{"compound": "In₃AlV₂Hf", "space_group": "Fmm2, no. 42", "method": "LDA", "remark": "doubtful: it includes the strain energy of another functional's geometry", "formation energy per atom [eV/atom]": 0.0}
{"compound": "Al₂SiTe", "space_group": "I4̄2d, no. 122", "system": "shear strain of +1.5% between the [001] and [100] directions", "method": "PBEsol", "remark": "without LO-TO splitting", "highest Γ-point phonon frequency [cm⁻¹]": 464}
{"compound": "Rh₂Ba₂Si₃Ge₃", "space_group": "C2, no. 5", "system": "-0.75% [001] uniaxial strain", "method": "r2SCAN", "maximum distance from Si to its first-shell neighbors [Å]": 2.703, "⟨ε⊥⟩ [%]": 0.221}
{"compound": "Lu2BiSbO6", "space_group": "R3", "method": "r2SCAN", "remark": "doubtful: two programs disagree under PBEsol", "static εr": 10}